Si12B4C15 (I-43m) | HSE06 | cell volume per atom 10.0 A^3/atom
monoclinic Hf7O13(CO3) (P21) | r2SCAN | heat of formation -3.45 eV per atom
rhombohedral ZrNb2C2 (R-3m) | r2SCAN | net magnetic moment μ 0.00 μ_B/atom
triclinic Na7AgSi4O12 (P1) | r2SCAN | heat of formation -2.43 eV per atom
Mg4Zn3O7 (P63) | HISS | calculated HISS band gap 4.96 eV | calculated difference between the lowest direct and fundamental band gaps (E_dir − Eg) in HISS 0.00 eV
SrO (P63/mmc) | HSE06 | calculated Eg 4.78 eV; vs expt.: SrO (Fm-3m): band gap = 5.8 eV
triclinic Mg20Sb13 (P-1) | r²SCAN+rVV10 | heat of formation -0.42 eV per atom
monoclinic Ac2Mo3O12 (C2/c), (010)-oriented surface | r2SCAN | VBM depth below vacuum 7.91 eV
monoclinic NaLa(O2)2 (Pc) | r2SCAN | energy relative to competing phases 43 meV/atom
monoclinic LaMoSbO6 (P21/m) | r2SCAN | mass density 4.82 g/cm³ | E_coh per atom 5.68 eV per atom
orthorhombic KSc3S5 (Pnma) | r2SCAN | bulk modulus 46 GPa
orthorhombic KB4CN3 (Pmm2), (010)-oriented surface | r2SCAN | VBM depth below vacuum 0.93 eV